Calculated properties

When BaSrMgPd in R3m is calculated with r2SCAN (remark: doubtful), the mean Fermi velocity is 3.434 10⁵ m/s. When HfZr2Ag in P4/mmm is calculated with WC+SOC (remark: doubtful), the mean Fermi velocity is 2.471 10⁵ m/s. We ran HSE06 on cubic CoMoTiV in F-43m (remark: doubtful) and found that its mean Fermi velocity is 3.137 10⁵ m/s. When cubic GaTi3 in Pm-3m is calculated with r2SCAN (remark: doubtful), the mean Fermi velocity is 2.099 10⁵ m/s. We ran r2SCAN+SOC on Ba2PtSi in Amm2 (remark: doubtful) and found that its mean Fermi velocity is 2.985 10⁵ m/s. We ran r2SCAN on rhombohedral PdSr2Zn in R3m (remark: doubtful) and found that its mean Fermi velocity is 4.737 10⁵ m/s. We ran HSE06 on Co2ZnSi in Fm-3m and found that its mean Fermi velocity is 4.461 10⁵ m/s. We ran LDA on trigonal CdSb2 in P-3m1 (remark: doubtful) and found that its mean Fermi velocity is 7.867 10⁵ m/s. When tetragonal AgAuIn in I4mm is calculated with HISS (remark: doubtful), the mean Fermi velocity is 16.39 10⁵ m/s. We ran PBEsol on rhombohedral CrInO2 in R-3m and found that its mean Fermi velocity is 2.466 10⁵ m/s, its spin polarisation near the Fermi level is 64.41 %, its shear modulus (Hill average) is 58.08 GPa, its Young's modulus (Hill average) is 152.4 GPa, its elastic constant C11 is 249.0 GPa and its elastic constant C12 is 103.5 GPa. When cubic Pd3V in Pm-3m is calculated with r2SCAN, the mean Fermi velocity is 2.628 10⁵ m/s and the largest spin moment on one atom is 1.648 μB. We ran AM05 on rhombohedral CaNiSrZn in R3m (remark: doubtful) and found that its mean Fermi velocity is 4.307 10⁵ m/s.